* Fe2TlNaS4 in Cm, No. 8: PBEsol+DMFT (remark: not the ground state) calculated Eg 0.00 eV
* MgCaSr2O4 in I-4m2, No. 119: DFT (r2SCAN) calculated Eg 4.30 eV
* Sc2SSe2 in C2/m, No. 12: DD-RSH-CAM calculated Eg 1.74 eV
* AuSiAs in R3m, No. 160: WC calculated Eg 0.65 eV
* W2TiTa3C3 in P3m1, No. 156: HISS calculated Eg 0.00 eV
* Ir2Rh2Cu in Cm, at 5 GPa: HISS calculated Eg 0.00 eV
* SnCdTl2Te4 in I-42m, No. 121: hybrid DFT (HSE06) calculated Eg 0.39 eV
* Al4Ni5Ta in P4/mmm, No. 123: hybrid DFT (HSE06) calculated Eg 0.00 eV
* AuPd2La in R-3m, No. 166: hybrid DFT (HSE06) calculated Eg 0.00 eV
* K2SrS2 in P-3m1, No. 164: hybrid DFT (HSE06) calculated Eg 3.56 eV
* SnSi3 in P-4m2, No. 115, under uniaxial strain of +1.5% in the [100] direction: DFT-LDA (remark: doubtful: the gap is so narrow that the bands may be crossed or inverted) calculated Eg 0.09 eV
* AgZr3 in I4/mmm, on the lattice of MgZr3: DFT-LDA calculated Eg 0.00 eV
* Re2WS5Te in Cm, No. 8: HSE06+D3(BJ) (remark: doubtful) calculated Eg 0.40 eV
* WCoF6 in R-3, No. 148: HSE12s (remark: doubtful) calculated Eg 2.35 eV
* hexagonal WC in P-6m2, No. 187, +1.5% (11-20) biaxial strain: LDA (VWN) calculated Eg 0.00 eV [lab value: unstrained WC (P-6m2): band gap 0 eV (a metal, no gap)]
* TiSi3C4 in P3m1, +1.6% uniaxial strain along [0001]: DD-RSH-CAM calculated Eg 1.52 eV
* zinc-blende AlN, under uniaxial strain of -0.5% in the [111] direction: rMGGAC calculated Eg 4.13 eV [lab value: unstrained AlN (zincblende, F-43m): band gap 5.34 eV]
* Mg3Hg3S5Te in P3m1, No. 156: DFT (r2SCAN) calculated Eg 0.00 eV
* TiSnO4 in I-4m2, +4.5% biaxial strain in the (001) plane: M08-HX calculated Eg 7.08 eV
* Cd2MgSe3 in P-3m1, No. 164, using the MgCd2S3 cell parameters: WC calculated Eg 0.26 eV
* TeAsCl in P63mc, No. 186, under uniaxial strain of +1.2% in the [1-100] direction: HSE06+D3 calculated Eg 1.76 eV
* AlVNb in Imma, No. 74: DFT (r2SCAN) calculated Eg 0.00 eV
* Al5Pt4Rh in P4/m, No. 83: LDA+SOC calculated Eg 0.00 eV
* ZnCs2GeCl6 in Fm-3m, No. 225: hybrid DFT (HSE06) calculated Eg 2.78 eV